Calculated properties

Calculations on cubic Sc4PdZn3 (space group Im-3m) (spin-orbit: if heavy) with r²SCAN yield a ρ(300 K) for 8 nm × 8 nm wire (r2SCAN, SOC-corrected where applicable) of 54.3 μΩ·cm.
Calculations on TiMo4 (space group R-3m) with r²SCAN yield a ρ(300 K) for 8 nm × 8 nm wire (r2SCAN, SOC-corrected where applicable) of 17.3 μΩ·cm, a Drude relaxation time at 300 K (r2SCAN, with any spin-orbit correction) of 19.7 fs, a ρ_ph(77 K) from Ziman's formula (r2SCAN, with any SOC correction) of 0.79 μΩ·cm, a r²SCAN intraband plasma frequency with spin-orbit coupling correction, if any of 5.73 eV, a temperature coefficient of the phonon-limited resistivity at 300 K (r2SCAN, with any spin-orbit correction) of 0.386 % per K and a resistivity anisotropy ρ_max/ρ_min (r2SCAN, with any spin-orbit correction) of 1.50.
With r²SCAN, we obtain for orthorhombic Ti2VC3 (space group Immm) a ρ(300 K) for 8 nm × 8 nm wire (r2SCAN, SOC-corrected where applicable) of 32.8 μΩ·cm, a Drude relaxation time at 300 K (r2SCAN, with any spin-orbit correction) of 8.0 fs, a ρ_ph(77 K) from Ziman's formula (r2SCAN, with any SOC correction) of 1.92 μΩ·cm, a r²SCAN intraband plasma frequency with spin-orbit coupling correction, if any of 4.71 eV, a phonon-limited TCR at 300 K of 0.467 % per K and a resistivity anisotropy ρ_max/ρ_min (r2SCAN, with any spin-orbit correction) of 1.37.
Calculations on orthorhombic YRhSi (space group Pnma) with r²SCAN yield a ρ(300 K) for 8 nm × 8 nm wire (r2SCAN, SOC-corrected where applicable) of 48.4 μΩ·cm, a τ_Drude(300 K) of 10.6 fs, a ρ_ph(77 K) from Ziman's formula (r2SCAN, with any SOC correction) of 8.00 μΩ·cm, a r2SCAN plasma frequency of 2.98 eV, a temperature coefficient of the phonon-limited resistivity at 300 K (r2SCAN, with any spin-orbit correction) of 0.368 % per K and a resistivity anisotropy ρ_max/ρ_min (r2SCAN, with any spin-orbit correction) of 2.18.
With r²SCAN, we obtain for C15 CaPd2 (space group Fd-3m) a ρ(300 K) for 8 nm × 8 nm wire (r2SCAN, SOC-corrected where applicable) of 41.2 μΩ·cm, a Drude relaxation time at 300 K (r2SCAN, with any spin-orbit correction) of 16.6 fs, a ρ_ph(77 K) from Ziman's formula (r2SCAN, with any SOC correction) of 4.10 μΩ·cm, a r²SCAN intraband plasma frequency with spin-orbit coupling correction, if any of 3.82 eV, a temperature coefficient of the phonon-limited resistivity at 300 K (r2SCAN, with any spin-orbit correction) of 0.346 % per K and a ratio of the resistivity along the least conductive direction to that along the most conductive of 1.00.
Calculations on monoclinic ScTi5N4 (space group C2/m) with r²SCAN yield a ρ(300 K) for 8 nm × 8 nm wire (r2SCAN, SOC-corrected where applicable) of 30.8 μΩ·cm, a Drude relaxation time at 300 K (r2SCAN, with any spin-orbit correction) of 13.1 fs, a ρ_ph(77 K) from Ziman's formula (r2SCAN, with any SOC correction) of 2.91 μΩ·cm, a r²SCAN intraband plasma frequency with spin-orbit coupling correction, if any of 3.06 eV, a temperature coefficient of the phonon-limited resistivity at 300 K (r2SCAN, with any spin-orbit correction) of 0.451 % per K and a ratio of the resistivity along the least conductive direction to that along the most conductive of 3.44.
Calculations on V4AlC3 MAX phase with r²SCAN yield a ρ(300 K) for 8 nm × 8 nm wire (r2SCAN, SOC-corrected where applicable) of 44.7 μΩ·cm, a Drude relaxation time at 300 K (r2SCAN, with any spin-orbit correction) of 20.9 fs, a ρ_ph(77 K) from Ziman's formula (r2SCAN, with any SOC correction) of 1.96 μΩ·cm, a r²SCAN intraband plasma frequency with spin-orbit coupling correction, if any of 2.51 eV, a temperature coefficient of the phonon-limited resistivity at 300 K (r2SCAN, with any spin-orbit correction) of 0.462 % per K and a resistivity anisotropy ρ_max/ρ_min (r2SCAN, with any spin-orbit correction) of 3.65.
With r²SCAN, we obtain for SrNiAl4 (space group Pmma) a ρ(300 K) for 8 nm × 8 nm wire (r2SCAN, SOC-corrected where applicable) of 39.1 μΩ·cm, a Drude relaxation time at 300 K (r2SCAN, with any spin-orbit correction) of 17.9 fs, a ρ_ph(77 K) from Ziman's formula (r2SCAN, with any SOC correction) of 3.18 μΩ·cm, a r²SCAN intraband plasma frequency with spin-orbit coupling correction, if any of 3.28 eV, a temperature coefficient of the phonon-limited resistivity at 300 K (r2SCAN, with any spin-orbit correction) of 0.383 % per K and a resistivity anisotropy ρ_max/ρ_min (r2SCAN, with any spin-orbit correction) of 1.42.